Computed values

When rhombohedral MgZrO3 (magnesium zirconate) in R-3c, No. 167 is calculated with HSE06, the ρ_calc is 4.536 g/cm³, the mean nearest-neighbor separation is 1.978 angstrom, the unit-cell parameter a is 5.389 angstrom and the avg. NN distance at the Mg site (12 neighbors) is 2.790 angstrom.
When cubic rubidium borohydride in F-43m, No. 216 is calculated with HSE06, the ρ_calc is 1.965 g/cm³, the mean nearest-neighbor separation is 1.514 angstrom, the unit-cell parameter a is 6.974 angstrom and the avg. NN distance at the Rb site (12 neighbors) is 2.954 angstrom. As measured, RbBH4 (cubic, Fm-3m) has a density of 1.92 g/cm³.
We ran r²SCAN on tetragonal HfPtNi2 in P4/mmm, No. 123 and found that its ρ_calc is 14.73 g/cm³, its mean nearest-neighbor separation is 2.684 angstrom, its unit-cell parameter a is 3.843 angstrom, its c lattice constant is 3.749 angstrom and its avg. NN distance at the Ni site (12 neighbors) is 2.695 angstrom.
We ran HSE06 on trigonal SiGe in P3m1, No. 156 and found that its ρ_calc is 3.913 g/cm³, its mean nearest-neighbor separation is 2.401 angstrom, its unit-cell parameter a is 3.919 angstrom, its c lattice constant is 16.07 angstrom and its avg. NN distance at the Ge site (4 neighbors) is 2.403 angstrom.
When orthorhombic MgBe3Se3Te in Pmm2, No. 25 is calculated with r²SCAN, the ρ_calc is 4.178 g/cm³, the mean nearest-neighbor separation is 2.332 angstrom, the unit-cell parameter a is 3.851 angstrom, the b lattice parameter is 3.854 angstrom, the c lattice constant is 11.13 angstrom and the avg. NN distance at the Be site (4 neighbors) is 2.329 angstrom.
We ran r²SCAN on rhombohedral Sr2AuP in R3m, No. 160 and found that its ρ_calc is 5.253 g/cm³, its mean nearest-neighbor separation is 3.086 angstrom, its unit-cell parameter a is 4.438 angstrom, its c lattice constant is 22.41 angstrom and its avg. NN distance at the Sr site (6 neighbors) is 3.180 angstrom.
When monoclinic Y2CuAgSn in Pm, No. 6 is calculated with r²SCAN, the ρ_calc is 6.903 g/cm³, the mean nearest-neighbor separation is 2.804 angstrom, the average nearest-neighbor distance around Cu (CN = 9) is 2.909 angstrom and the average nearest-neighbor distance around Ag (CN = 9) is 2.927 angstrom.
When rutile TaO2 in P42/mnm is calculated with r²SCAN, the ρ_calc is 10.07 g/cm³, the mean nearest-neighbor separation is 2.003 angstrom, the unit-cell parameter a is 4.961 angstrom, the c lattice constant is 2.855 angstrom and the avg. NN distance at the Ta site (6 neighbors) is 2.050 angstrom. Experimentally, TaO2 (P42/mnm) has a density of 10 g/cm³ (tetragonal, 298 K) and a = 4.709, c = 3.065 Å (tetragonal).
When triclinic BiSBr (bismuth sulfobromide) in P-1, No. 2 is calculated with r²SCAN+D3(BJ), the ρ_calc is 6.315 g/cm³, the mean nearest-neighbor separation is 2.766 angstrom and the average nearest-neighbor distance around Bi (CN = 5) is 2.836 angstrom. As measured, BiSBr (Pnma) has a density of 6.83 g/cm³ (298 K, X-ray).
We ran r²SCAN on cubic KTaO3 (potassium tantalate) in Pm-3m, No. 221 (relaxed from P4mm) and found that its ρ_calc is 7.006 g/cm³, its mean nearest-neighbor separation is 2.160 angstrom, its unit-cell parameter a is 3.990 angstrom and its d_min(Ta–any atom) is 1.995 angstrom. Experiment gives KTaO3 (Pm-3m) a density of 7.015 g/cm³ (cubic, single crystal) and a = 3.988 Å (cubic perovskite, X-ray diffraction).
When hexagonal CsRbLu2O4 in P-6m2, No. 187 is calculated with r²SCAN, the ρ_calc is 7.752 g/cm³, the mean nearest-neighbor separation is 2.446 angstrom, the unit-cell parameter a is 3.432 angstrom, the c lattice constant is 13.28 angstrom and the avg. NN distance at the Lu site (6 neighbors) is 2.274 angstrom.
When monoclinic Zn3HfTi2N6 in C2/m, No. 12 is calculated with HSE06, the ρ_calc is 7.489 g/cm³, the mean nearest-neighbor separation is 2.108 angstrom, the unit-cell parameter a is 5.332 angstrom, the b lattice parameter is 9.274 angstrom, the c lattice constant is 5.259 angstrom and the β angle of the conventional unit cell is 109.0 °.
When monoclinic LuScAl4S8 in C2/m, No. 12 is calculated with PBEsol, the ρ_calc is 3.588 g/cm³, the mean nearest-neighbor separation is 2.362 angstrom, the unit-cell parameter a is 12.58 angstrom, the b lattice parameter is 7.307 angstrom, the c lattice constant is 7.146 angstrom and the β angle of the conventional unit cell is 124.6 °.
When hexagonal Zn2NiSi in P63/mmc, No. 194 is calculated with r²SCAN, the ρ_calc is 6.890 g/cm³, the mean nearest-neighbor separation is 2.412 angstrom, the unit-cell parameter a is 3.953 angstrom, the c lattice constant is 7.750 angstrom and the avg. NN distance at the Zn site (11 neighbors) is 2.619 angstrom.
We ran HSE06 on KNaAl2Po3Te in C2 and found that its ρ_calc is 5.503 g/cm³, its mean nearest-neighbor separation is 2.902 angstrom, its unit-cell parameter a is 7.042 angstrom, its b lattice parameter is 12.24 angstrom, its c lattice constant is 7.008 angstrom and its β angle of the conventional unit cell is 119.6 °.
When Ca10CuAg in I4/mmm is calculated with r²SCAN, the ρ_calc is 2.190 g/cm³, the mean nearest-neighbor separation is 3.467 angstrom, the unit-cell parameter a is 5.322 angstrom, the c lattice constant is 30.62 angstrom, the average nearest-neighbor distance around Ag (CN = 8) is 3.171 angstrom and the average nearest-neighbor distance around Cu (CN = 8) is 3.171 angstrom.
We ran r²SCAN on monoclinic Ga2BAlN3P in Pm, No. 6 and found that its ρ_calc is 4.537 g/cm³, its mean nearest-neighbor separation is 1.807 angstrom, its unit-cell parameter a is 5.195 angstrom, its b lattice parameter is 3.187 angstrom, its c lattice constant is 5.533 angstrom and its β angle of the conventional unit cell is 91.11 °.
We ran r²SCAN+rVV10 on Ge3S5Se in R3 and found that its ρ_calc is 4.137 g/cm³, its mean nearest-neighbor separation is 2.414 angstrom, its unit-cell parameter a is 5.961 angstrom, its c lattice constant is 17.89 angstrom and its avg. NN distance at the Ge site (6 neighbors) is 2.431 angstrom.
When tetragonal K2MgZnAs2 in P-4m2, No. 115 is calculated with r²SCAN, the ρ_calc is 3.470 g/cm³, the mean nearest-neighbor separation is 2.893 angstrom, the unit-cell parameter a is 4.412 angstrom, the c lattice constant is 7.811 angstrom and the avg. NN distance at the K site (13 neighbors) is 3.591 angstrom.
When rhombohedral RbTaN2 in R-3m, No. 166 is calculated with r²SCAN, the ρ_calc is 8.361 g/cm³, the mean nearest-neighbor separation is 2.323 angstrom, the unit-cell parameter a is 3.185 angstrom, the c lattice constant is 19.97 angstrom and the avg. NN distance at the Rb site (6 neighbors) is 2.914 angstrom.
We ran r²SCAN on double perovskite Ca2LaTaO6 and found that its ρ_calc is 5.904 g/cm³, its mean nearest-neighbor separation is 2.095 angstrom, its unit-cell parameter a is 5.648 angstrom, its b lattice parameter is 5.993 angstrom, its c lattice constant is 9.953 angstrom and its β angle of the conventional unit cell is 124.1 °.
When triclinic Sb2AsBi9 in P1, No. 1 is calculated with rVV10, the ρ_calc is 8.528 g/cm³, the mean nearest-neighbor separation is 3.008 angstrom, the unit-cell parameter a is 6.627 angstrom, the b lattice parameter is 7.958 angstrom, the c lattice constant is 9.074 angstrom and the Bi-site bond distance averaged over the first neighbor shell is 3.075 angstrom.
When orthorhombic Ca7LaZn2 in Amm2, No. 38 is calculated with r²SCAN, the ρ_calc is 2.609 g/cm³, the mean nearest-neighbor separation is 3.384 angstrom, the unit-cell parameter a is 5.249 angstrom, the b lattice parameter is 5.281 angstrom, the c lattice constant is 25.27 angstrom and the average nearest-neighbor distance around Ca (CN = 12) is 3.734 angstrom.
When hexagonal W2N (ditungsten nitride) in P63/mmc, No. 194 is calculated with PBEsol, the ρ_calc is 17.65 g/cm³, the mean nearest-neighbor separation is 2.170 angstrom, the unit-cell parameter a is 2.844 angstrom, the c lattice constant is 10.25 angstrom and the avg. NN distance at the W site (3 neighbors) is 2.170 angstrom. Experiment gives W2N (cubic, Fm-3m) a density of 17.7 g/cm³.